Computed values

| Compound | Space group | Case | Functional | Remark | Energy of formation [eV] |
|---|---|---|---|---|---|
| LaRu₂In₂B | P4/mmm | neutral ruthenium vacancy, 24-atom supercell, elemental reference states | MACE-MPA-0 (machine-learned potential) | - | 1.3 |
| B₃P₂As | P3m1 | neutral phosphorus vacancy (site 1 of 2), 24-atom supercell, elemental reference states | DFT-HSE06 | doubtful: it includes the strain energy of another functional's geometry | 5.1 |
| Y₃Fe₄Si₄ | I4̄3m | neutral yttrium vacancy, 33-atom supercell, elemental reference states | WC | doubtful: it includes the strain energy of another functional's geometry | 3.7 |
| ordered Mg₀.₂₅Cd₀.₂₅Zn₀.₅Se | P3m1 | neutral antisite cadmium on the magnesium sublattice, 32-atom supercell, elemental reference states | optB88-vdW | doubtful: it includes the strain energy of another functional's geometry | 1.6 |